Calculated properties

[PBEsol at r2SCAN's lattice] m-HfO2, Si-N pair (Si_{Hf}–N_{i}), charge -1, at a 4-fold site of O, C1 symmetry, local vibrational mode: the highest of 4, mainly a stretch of O-N (remark: its lab check passed, but had no case like this): harmonic wavenumber = 974 cm-1
[PBE0-D3(BJ)//ωB97X-D3(BJ)] dissociative electron capture by gaseous WOCl2 to give WCl2⁻ and atomic oxygen (remark: not checked against measurements; a ground state's spin is unsure): thermochemical threshold energy at 0 K = 5.71 eV
[binary-encounter-Bethe (BEB) theory on Hartree-Fock orbitals with an ωB97M-V threshold] gaseous PtBr(CO), name: bromo(carbonyl)platinum (remark: not checked against measurements; Hartree-Fock's electronic state may differ from DFT's): electron-impact ionization rate coefficient (Maxwellian electrons, kT = 2 eV) = 4.4e-16 m³/s, electron-impact ionization rate coefficient (Maxwellian electrons, kT = 3 eV) = 3.2e-15 m³/s, electron-impact ionization rate coefficient (Maxwellian electrons, kT = 5 eV) = 1.9e-14 m³/s, electron-impact ionization rate coefficient (Maxwellian electrons, kT = 10 eV) = 9.1e-14 m³/s
[r2SCAN ΔSCF] non-crystalline InGaZnO4, Ga atom (neighbours O at 1.89, 1.94, 1.97 and 2.00 Å; H at 1.59 Å; nearest metal Ga at 2.79 Å; 1.59 Å from the defect) at interstitial H (charge -1; as H on metal; nearest metals Ga at 1.6 Å, Zn at 1.8 Å, Ga at 2.9 Å, In at 3.0 Å and Ga at 3.2 Å) (remark: not checked against measurements; a learned potential made the glass; usually not the lowest form at this charge; without the cell's charged background, about 0.2 eV higher per unit of positive charge): core-level Ga 2p binding-energy shift (relative to its element's mean in the defect-free film) = -0.11 eV
[a mean-field microkinetic model on r2SCAN+rVV10//rev-vdW-DF2 (worse than guessing on published processes)] thermal ALD of Mo on Mo(321) from MoO2Br2, then Al(CH3)3, doses: 10 Pa for 2 s then 100 Pa for 10 s, with 5 s purges (remark: this model missed its lab check; every site acts as a step edge in the model; saturation is unsure, as dense layers rebuild the surface; no growth of Mo, with solid C favoured; that may be false, as this functional puts deposition too far uphill): net Mo growth per cycle (100 °C) = 0.00 atoms/nm²
[HSE06 on r2SCAN geometries] amorphous InGaO_x (In/Ga = 1/1), O atom (neighbours Ga at 1.93 Å (which has 4 O), In at 2.08 Å (5 O), In at 2.22 Å (6 O), In at 2.32 Å (6 O); 2.05 Å from the defect) at an O vacancy (charge +2; the missing O was bonded to 4 In; nearest metals In at 2.1 Å, In at 2.2 Å, In at 2.5 Å, In at 2.7 Å and Ga at 3.7 Å) (remark: such values missed their lab check; a learned potential made the glass; the sign means little, as η is near 1): quadrupole coupling C_Q of ¹⁷O = 2.98 MHz, field-gradient asymmetry η = 0.86
[r2SCAN-D4/SMD//B3LYP-D4] aqueous oxidation of the Si-Si bond of Si(OH)-Si across the dimer of a nine-atom cage cut from Si(100) and capped with H (a cluster model of silicon) by peracetic acid, 3 further explicit waters, etchant at 1 mol/L, multistep oxidation (remark: this method missed its lab check; in ωB97M-V/SMD it lies below a neighboring minimum, so is no barrier from that side): Gibbs energy of the first transition state relative to the separated reactants (Si-O forms and H transfer, 25 °C) = 62.1 kJ/mol
[PBEsol ΔSCF on r2SCAN+rVV10 geometries] clean W(110) surface, Si atom (bonded to N and 3 C) of intact adsorbed SiMe3(NMe2), coverage 0.88 per nm² (remark: not checked against measurements): core-level Si 2p3/2 binding-energy shift (relative to Si bonded to N and 3 C in gaseous SiMe3(NMe2), after adding the adsorbate-free surface's work function) = 0.28 eV
[transition-state theory on r2SCAN+rVV10] hydroxylated ZnO (wurtzite) (0001), 5.6 bridging OH/nm^2, reaction O-H* + In(NMe2)3 → O-In(NMe2)2* + HNMe2 (first ligand exchange), 1.08 nm² cell (remark: this method missed its lab check on barriers; the polar slab has an unscreened field; the products lie above the transition state): log10 of the rate constant of crossing the barrier in s⁻¹ (from the adsorbed state, 100 °C) = 6.3, log10 of the rate constant of crossing the barrier in s⁻¹ (from the adsorbed state, 200 °C) = 7.8, log10 of the rate constant of crossing the barrier in s⁻¹ (from the adsorbed state, 300 °C) = 8.7, log10 of the rate constant of crossing the barrier in s⁻¹ (from the adsorbed state, 400 °C) = 9.3
[r2SCAN+rVV10] polar orthorhombic (Pca21) ZrO2 with Ba on 3.12% of the cation sites and compensating vacancies on 1.56% of the O sites, (001) film at -1% biaxial strain, one quasi-random Zr31BaO63 cell, single domain, axis 1 the long one and 3 along the polarization as counted from fluorite: clamped-ion piezoelectric constant e33 = 0.63 C/m², internal-strain part of the piezoelectric constant e33 = -1.96 C/m², clamped-ion elastic constant C33 = 414 GPa
[CCSD(T)//ωB97X-D3(BJ)] gaseous SnCl2(AsH3), name: (arsine)dichlorotin (remark: not checked against measurements): vertical ionization energy = 9.29 eV, adiabatic ionization energy = 8.80 eV, vertical electron affinity = 0.42 eV, adiabatic electron affinity (the anion is in loosely held pieces) = 1.42 eV, anion vertical detachment energy (the anion is in loosely held pieces) = 1.83 eV
[ωB97M-V//ωB97X-D3(BJ)] gas-phase dissociative ionization e⁻ + Hf(OiPr) → Hf + OiPr⁺ (rearranged) + 2 e⁻ (remark: not checked against measurements; an atom's spin-orbit lowering may be too small): thermochemical threshold energy at 0 K = 10.81 eV
[r2SCAN+rVV10//rev-vdW-DF2] the reaction IrCp(CO)2* + O* → Ir(cyclo[CCHCHCHCH])(CO)2* + OH* on Ir(111) (remark: the same calculation in rev-vdW-DF2 missed its lab check): activation barrier from the separately adsorbed reactants = 1.42 eV
[harmonic transition-state theory on optB88-vdW//rev-vdW-DF2] Ta(CH3)2NCl2(ads) → Ta(CH3)NCl2(ads) + CH3(ads) on ε-TaN(10-11) (N termination) (remark: the same calculation in rev-vdW-DF2 missed its lab check on barriers): log10 of the forward rate constant in s⁻¹ (200 °C) = 9.8, log10 of the forward rate constant in s⁻¹ (300 °C) = 10.4, log10 of the forward rate constant in s⁻¹ (400 °C) = 10.8, log10 of the backward rate constant in s⁻¹ (300 °C, per site at unit coverages) = -0.2
[r2SCAN+rVV10] In-substituted wurtzite GaN (33.3% cation-site substitution), (0001) film at -1% biaxial strain, one quasi-random Ga32In16N48 cell, single domain (remark: this method missed its lab check): piezoelectric constant d33,f of a clamped film (along its normal) = 2.45 pm/V
[r2SCAN ΔSCF on r2SCAN+rVV10 geometries] clean NiAl(110) surface, Zr atom (bonded to 4 N, and to Ni of the surface) of intact adsorbed Zr(NMe2)4, coverage 1.08 per nm² (remark: not checked against measurements; less sure for a transition metal in a compound): core-level Zr 3d5/2 binding-energy shift (relative to Zr bonded to 4 N in gaseous Zr(NMe2)4, after adding the adsorbate-free surface's work function) = -0.07 eV, initial-state part of the Zr 3d5/2 shift (relative to Zr bonded to 4 N in gaseous Zr(NMe2)4, after adding the adsorbate-free surface's work function) = 2.24 eV, final-state (screening) part of the Zr 3d5/2 shift (relative to Zr bonded to 4 N in gaseous Zr(NMe2)4, after adding the adsorbate-free surface's work function) = -2.31 eV
[harmonic transition-state theory on RPBE//rev-vdW-DF2] *SiH4 → *SiH3 + *H on Ru(0001) predosed with silicon to 11.8 atoms nm⁻², 1.02 nm² cell (remark: the layer has a lower arrangement that the search missed): log10 of the reaction probability per collision from the gas (300 °C) = -5.7
[a collision-limit estimate on CCSD(T)//PBE0-D3(BJ)] gas-phase reaction Ag(dmp) → Ag + dmp, dmp: 3-dimethylaminopropyl (remark: not checked against measurements): log10 of an upper bound on the high-pressure rate constant in s⁻¹ (200 °C) = -3.4, log10 of an upper bound on the high-pressure rate constant in s⁻¹ (300 °C) = 0.2, log10 of an upper bound on the high-pressure rate constant in s⁻¹ (400 °C) = 2.8
[r2SCAN] α-Al2O3, C-N pair (C_{O}–N_{O}), charge -1 (remark: such values missed their lab check, which had only other elements): initial-state Al 2p binding-energy shift from the perfect crystal (one atom 1.6 Å from the defect's centre) = -1.61 eV, initial-state Al 2p binding-energy shift from the perfect crystal (one atom 2.2 Å from the defect's centre) = -0.91 eV, initial-state Al 2p binding-energy shift from the perfect crystal (one atom 2.3 Å from the defect's centre, the lower in value of 2 sorts there) = -1.31 eV, initial-state Al 2p binding-energy shift from the perfect crystal (one atom 2.3 Å from the defect's centre, the higher in value of 2 sorts there) = -0.81 eV, initial-state Al 2p binding-energy shift from the perfect crystal (one atom 2.4 Å from the defect's centre) = -1.14 eV, initial-state Al 2p binding-energy shift from the perfect crystal (one atom 2.6 Å from the defect's centre) = -0.96 eV
[CCSD(T)//PBE0-D3(BJ)] the gas-phase reaction TiBr4 + NH3 → TiBr3(NH2) + HBr (remark: not checked against measurements; the barrier from the reactants' complex may be much higher): activation enthalpy at 298 K (one step, from separated reactants) = 82.3 kJ/mol
[ωB97M-V/C-PCM//B3LYP-D4] aqueous cleavage of the Si-O bond of Si(OH)2-O in the ring Si(OH)2O(SiH2O)3 (a cluster model of SiO2) by HF, 3 further explicit waters, etchant at 1 mol/L, associative path (remark: this method missed its lab check; the change with temperature is unreliable): log10 of the Eyring rate per bond in s⁻¹ (80 °C, 1 mol/L of etchant) = 1.7
[LC-ωPBE-D3(BJ)/SMD//B3LYP-D4] the aqueous cleavage of the Al-O bond of Al(OH)2(H2O)-OAl(OH)2(H2O) (a cluster model of Al2O3) by oxalic acid, 3 further explicit waters, etchant at 1 mol/L, a path on which the metal first binds the new group (remark: this method missed its lab check; includes the metal's uptake of water; the metal may hold too few waters; forms with a further bridge, which can be much lower, were left out): Gibbs energy of the reactant complex relative to the separated reactants (25 °C) = -7.6 kJ/mol, Gibbs energy of the first transition state relative to the separated reactants (Al-O forms and 2 H transfers, 25 °C) = 8.7 kJ/mol, Gibbs energy of the first intermediate relative to the separated reactants (with the bond whole and a new group other than water on the metal, 25 °C) = -39.5 kJ/mol, Gibbs energy of the second intermediate relative to the separated reactants (with the bond whole and a new group other than water on the metal, 25 °C) = -106.4 kJ/mol, Gibbs energy of the third transition state relative to the separated reactants (Al-O breaks, 25 °C) = -26.2 kJ/mol, Gibbs energy of the product complex relative to the separated reactants (25 °C) = -64.1 kJ/mol
[RPBE//rev-vdW-DF2] surface-bound HCN on aluminum-terminated RuAl(100) (remark: the same calculation in rev-vdW-DF2 missed its lab check on binding energies): harmonic free energy of adsorption at 10 Pa (200 °C) = 0.48 eV, harmonic free energy of adsorption at 10 Pa (300 °C) = 0.75 eV, harmonic free energy of adsorption at 10 Pa (400 °C) = 1.01 eV
[B2GP-PLYP-D3(BJ)//ωB97X-D3(BJ)] the gas-phase ion-pair formation e⁻ + HfF4(thf) → HfF4⁻ + THF⁺ + e⁻, thf: tetrahydrofuran (remark: not checked against measurements): thermochemical threshold energy at 0 K = 10.05 eV